We ran optB88-vdW//rev-vdW-DF2 on the reaction Ru(Me-amd)* + O* → Ru(CH3NC(CH3)NCH2)* + OH* on Ru(10-15) (Me-amd: N,N'-dimethylacetamidinate) (remark: the same calculation in rev-vdW-DF2 missed its lab check) and found that its Ea relative to separately adsorbed reactants is 1.63 eV.
When the reaction Mo(CH3)F5* + H* → MoF5* + CH4* on Mo(111) is calculated with optB88-vdW//rev-vdW-DF2 (remark: the same calculation in rev-vdW-DF2 missed its lab check; a much lower path may exist; further bonds break past the saddle), the Ea relative to separately adsorbed reactants is 1.10 eV.
When *CH2CNCH + *O → *CH2CNC + *OH on Ir(111) is calculated with RPBE//rev-vdW-DF2, the Ea relative to separately adsorbed reactants is 1.58 eV.